hexagonal ZnIr5Co2(0001) (space group P-6m2), slab: large | r2SCAN | r²SCAN ΔE_ads(N): -0.27 eV | r²SCAN ΔE_ads(O): 0.30 eV | r²SCAN adsorption energy difference ΔE_N* − ΔE_O*: -0.56 eV
orthorhombic ZnMg2 (space group Fddd), slab: large | r2SCAN (remark: −0.90 eV and −0.89 eV on other faces) | r²SCAN ΔE_ads(N): -0.68 eV
orthorhombic MgEu4C3P2(0 1 0) (space group Pnma) | r2SCAN | r²SCAN ΔE_ads(N): 0.18 eV
orthorhombic Co3Si(0 0 1) (space group Pmmm), slab: large | r2SCAN | r²SCAN ΔE_ads(N): -0.85 eV | r²SCAN ΔE_ads(O): -0.25 eV | r²SCAN adsorption energy difference ΔE_N* − ΔE_O*: -0.59 eV
CoNi2OsRh2IrPt3 (space group P4mm), (105) surface, slab: large | r2SCAN | r²SCAN ΔE_ads(N): -1.16 eV | r²SCAN ΔE_ads(O): -0.38 eV | r²SCAN adsorption energy difference ΔE_N* − ΔE_O*: -0.78 eV
tetragonal Fe3Mn(0 0 1) (space group P4/mmm), slab: large | r2SCAN | r²SCAN ΔE_ads(N): -1.76 eV | r²SCAN ΔE_ads(O): -1.56 eV | r²SCAN adsorption energy difference ΔE_N* − ΔE_O*: -0.20 eV
tetragonal AlMnFe2(1 0 0) (space group I4/mmm), slab: large | r2SCAN | r²SCAN ΔE_ads(N): -1.95 eV | r²SCAN ΔE_ads(O): -1.47 eV | r²SCAN adsorption energy difference ΔE_N* − ΔE_O*: -0.49 eV
tetragonal Sc4SiTe4(0 0 1) (space group I4/m), slab: large | r2SCAN | r²SCAN ΔE_ads(N): -1.11 eV
tetragonal Co4Fe3Ge(0 0 1) (space group P4/mmm), slab: large | r2SCAN | r²SCAN ΔE_ads(N): -1.37 eV
Mn15ReN16 (space group Im-3m), (001) surface, slab: large | r2SCAN | r²SCAN ΔE_ads(N): 0.85 eV | r²SCAN ΔE_ads(O): 1.69 eV | r²SCAN adsorption energy difference ΔE_N* − ΔE_O*: -0.84 eV
orthorhombic Os3Mn2Si(1 0 0) (space group Immm), slab: large | r2SCAN | r²SCAN ΔE_ads(N): -0.85 eV | r²SCAN ΔE_ads(O): -0.97 eV | r²SCAN adsorption energy difference ΔE_N* − ΔE_O*: 0.12 eV
cubic Co2W3SiC(1 1 1) (space group Fd-3m), slab: large | r2SCAN | r²SCAN ΔE_ads(N): -2.18 eV | r²SCAN ΔE_ads(O): -1.92 eV | r²SCAN adsorption energy difference ΔE_N* − ΔE_O*: -0.26 eV